Simulation summary

Task: estimate the r²SCAN result for ScRh2Al (P4/mmm).
Answer: atomic volume 15 Å3/atom

Q: What does r²SCAN give for RaGa2GeS6 (P1)?
A: The E_f is -1.1 eV/atom.

Q: What does r2SCAN+rVV10 give for Sr4GeBr4 (C2/m)?
A: The conduction-band density-of-states effective mass is 0.60 m_0, the NC (300 K) is 1.2e+19 per cm³, the CB1–CB2 separation is 0.60 eV, the hole effective mass mp* is 0.79 m_0, the hole DOS effective mass is 2.2 m_0 and the effective DOS Nv (T = 300 K) is 8.4e+19 per cm³.

Task: estimate the r2SCAN+U result for Cu[B(OH)4]Cl (P4/n).
Answer: E_f -1.4 eV/atom

Task: estimate the r²SCAN result for La5Ga5Al2 (C2/m).
Answer: width of the photon-energy range with hyperbolic dispersion 0.00 eV and mean interband ε″ (800–2500 nm) 33

Q: What does r²SCAN give for CuAu2F8 (P21/c)?
A: The elastic modulus c11 is 88.8 GPa, the elastic modulus c12 is 32.0 GPa, the elastic modulus c13 is 13.8 GPa, the elastic modulus c22 is 84.7 GPa, the elastic modulus c23 is 12.2 GPa and the elastic modulus c33 is 30.9 GPa.

Q: What does r2SCAN+rVV10 give for CuHg2AlTe4 (Pmn21)?
A: The effective mass of electrons is 0.07 m_0.

Q: What does r2SCAN+rVV10 give for C12H12Cl4N2Pd (P-1)?
A: The carbon 2p occupation number per atom is 2.6, the occupied C 2p band center relative to the valence band maximum is -5.41 eV, the chlorine 3p occupation number per atom is 5.5 and the occupied Cl 3p band center relative to the valence band maximum is -2.05 eV.

Q: What does r²SCAN give for Sc4Ru7Ge6 (Im-3m)?
A: The bulk modulus B0 is 175 GPa.

Q: What does r²SCAN give for Hg2SnSiP4 (I-4)?
A: The elastic modulus c16 is 0.9 GPa.

Q: What does HSE give for NaNb10O18 (P21/c)?
A: The calculated minimum direct energy gap is 1.01 eV.

Task: estimate the r²SCAN result for Sr2ScPd4Sb3 (P-4m2).
Answer: worst-axis ρ0λ 28.6 ×10⁻¹⁶ Ω m²

Q: What does r²SCAN give for BaAu6Ge4 (P1)?
A: The worst-axis ρ0λ is 31.7 ×10⁻¹⁶ Ω m².

Task: estimate the r²SCAN result for CoGa4Al (I4/mcm).
Answer: E_f -0.1 eV/atom

Task: estimate the HSE result for Cs3Y2ScS6 (C2/m).
Answer: calculated band gap Eg 2.9 eV

Task: estimate the r2SCAN+U result for LiEuUF8 (I-4).
Answer: density of states at the Fermi level 0.93 per eV per atom